KIrF6 (potassium hexafluoroiridate(V)) (R-3m)
functional: SevenNet-0 (machine-learned potential)
remark: without LO-TO splitting
top zone-centre optical mode: 608 cm-1

Mn6FeGaN2 (Fm-3m), neutral Ga-on-Mn antisite (Ga(Mn)), 40-atom cell
functional: PBEsol
remark: doubtful
DOS near EF (about ±0.4 eV): 0.948 states/eV per atom
spin polarization ratio near the Fermi energy: -3.86 %
total spin magnetic moment of the cell: 1.507 μ_B
largest atomic spin magnetic moment: 2.539 μ_B

Mg5Pt6Al (Immm), Pt-site Ni (Ni(Pt)) (13-fold site), 1 in 12
functional: PBEsol
energy of substitution: 1.27 eV

MnCu2Ga (Fm-3m), (110) face, 4.1 Å film
functional: HSE06
magnetic moment per atom: 1.15 μ_B/atom